Computed values

MgTa2S6 (space group C2/m) / DFT-PBEsol / mean distance from the Ta site to its 5 nearest neighbours: 2.366 Å